r2SCAN on r2SCAN+rVV10 geometries predicts that a C atom (in a molecule with no bond to the surface; bonded to H, 2 C and Ru; one of 8 alike) of intact adsorbed Ru(EtCp)2 on amorphous Si3N4 (NH2: 4.3 nm⁻², NH: 4.3 nm⁻²) (surface coverage 0.86 nm⁻²) (remark: one small patch, and a learned potential made the glass; the surface is metastable, as it has a lower form) has a Bader charge of C (ground state) of -0.23 e, a Bader charge of C (with the core hole, counting its charge) of -1.24 e, an adsorbate's gain of Bader electrons with the core hole (which overstates the charge transfer) of 0.06 and a range of the initial-state C 1s shifts over the like atoms (highest less lowest) of 0.19 eV.